Calculated properties

Within r2SCAN meta-GGA, LiLa2TaS4O2 (P1) (remark: without LO-TO splitting) is found to have a highest phonon wavenumber at q = 0 (without LO–TO splitting) of 665 cm^-1. Within evGW@r²SCAN, PbZrO3 (R-3c) (on the lattice of BaZrO3) is found to have a computed band-gap energy of 3.50 eV. Within HSE06+D3(BJ), PtSSe3Sn (No. 156) is found to have a mean atomic volume of 21.5 Å³/atom. Within TM, Ga2PdRhTi2 (No. 187) is found to have a mean atomic volume of 14.7 Å³/atom. GeMoSi (No. 153) (external pressure of 6 GPa) was studied in DFT (PBEsol) (remark: without LO-TO splitting), where its highest phonon wavenumber at q = 0 (without LO–TO splitting) equals 371 cm^-1. Within HSE06 hybrid DFT, BaYSe2F (P4/mmm) (-3% biaxial strain in the (001) plane) is found to have a computed band-gap energy of 2.28 eV. GeHf2SiTa2 (No. 99) was studied in PET-MAD-S 1.6 (machine-learned potential), where its softest optical mode frequency at q = 0 (negative if unstable) equals 62.06 cm^-1. MgSeTeZn (No. 160) was studied in DFT-LDA, where its computed band-gap energy equals 1.32 eV. Within r²SCAN+D4+SOC, Ag2SiTe4Zn (No. 121) is found to have a ΔHf of -0.17 eV per atom. CoInIrSc (No. 119) was studied in HSE12s, where its average DOS within approximately ±0.4 eV of the Fermi level equals 0.259 states/eV per atom. ordered Ga0.25In0.75N (No. 31) was studied in DFT (PBEsol), where its softest optical mode frequency at q = 0 (negative if unstable) equals 84.41 cm^-1. alpha-Ta (-0.5% isotropic strain within the (111) plane) was studied in HSE06 hybrid DFT, where its average DOS within approximately ±0.2 eV of the Fermi level equals 1.066 states/eV per atom, its average Fermi velocity equals 7.103 10⁵ m/s, its strain energy equals 0.745 meV/atom and its avg. in-plane stress (+ = tension) equals -1.525 GPa. AsBr5Rb2 (No. 107) was studied in SCAN+rVV10, where its mean atomic volume equals 35.2 Å³/atom. Within PET-MAD-S 1.6 (machine-learned potential), STe (No. 186) is found to have a mean atomic volume of 38.9 Å³/atom. Within HISS, arsenopyrite-type AsFeTe is found to have a mean atomic volume of 17.6 Å³/atom. Within DFT (PBEsol), AgCaGa3 (No. 119) is found to have a mean atomic volume of 19.4 Å³/atom.